Calculated properties

[PBEsol] Li1 Mo1 O4 Rb1 (space group No. 173) (remark: doubtful): hole mass (harmonic mean over directions) = 5.230 m_e
[PBEsol] Ag1 La1 Mo2 O8 (space group No. 82): hole mass (harmonic mean over directions) = 5.127 m_e